With r²SCAN, we obtain for a Ga atom (bonded to 4 O; 3.93 Å from the defect) at an O vacancy (charge 0; the missing O was bonded to 2 Ga and 1 Zn; nearest metals Ga at 1.3 Å, Zn at 1.9 Å, Ga at 2.5 Å, Ga at 3.1 Å and Zn at 3.4 Å) in amorphous InGaZnO4 (remark: not checked against measurements; a learned potential made the glass; with the core hole its sign may differ) a Ga 1s XPS binding energy shift (initial-state approximation) referenced to the mean of all Ga sites in the defect-free film of -0.16 eV and a change in the atom's initial-state Ga 1s binding energy on introducing the defect of -0.06 eV. Calculations on the etch step (*O)2(*S)SiF + HF(g) + HF(g) → (*O)(*S)SiF2 + *OH + HF(g) (HF breaking the Si-O back bond, with a second HF as the proton's relay; S in place of one of the site's O neighbours) on hydroxylated α-cristobalite SiO2(101) with 4.9 single silanols per nm² (1.63 nm² cell) with r2SCAN+rVV10 yield an interatomic Si-F distance in the activated complex (bond made by the reaction) of 1.99 Å, an interatomic F-H distance in the activated complex (bond made by the reaction) of 1.16 Å, an interatomic O-H distance in the activated complex (bond made by the reaction) of 1.09 Å, a F-H distance at the transition state, a bond that the reaction breaks, shorter of two of 1.11 Å, a F-H distance at the transition state, a bond that the reaction breaks, longer of two of 1.31 Å and a Si-O separation at the saddle point (bond broken in the reaction) of 1.73 Å.